crystal & symmetry & system & method & calculated VBM–CBM gap [eV] \\
\hline
N$_{2}$NbV & P3m1, no. 156 & uniaxial strain ∥ [1$\bar{1}$00]: +2% & PBEsol & 0.00 \\
CuO (copper(II) oxide) & - & two-dimensional crystal & r2SCAN+D3(BJ) & 0.00 \\